Compound; Case; Method; Remark; Lower limit of log10 of the uptake rate on TiN(100) over that on Si3N4 (550 °C); Upper limit of log10 of the uptake rate on TiN(100) over that on Si3N4 (550 °C)
bare TiN(100) substrate compared with an amorphous Si3N4 substrate exposing 4.3 NH2 and 4.3 NH sites per nm²; "initial uptake of MoF6 after the inhibitor butanethiol (100 Pa; a full layer wherever it stays), gas-phase precursor at a pressure of 10 Pa"; transition-state theory on optB88-vdW//r2SCAN+rVV10 (no better than guessing on published processes); "r2SCAN+rVV10 missed its lab check on sticking probabilities; first steps on ideal surfaces, not a film's selectivity; one patch of a glass that a learned potential made; the limits are for a further step that takes 1 s or no time; the slab has a lower form; this approach missed its lab check on selectivity; uptake on TiN(100) is rough"; -10.8; -7.5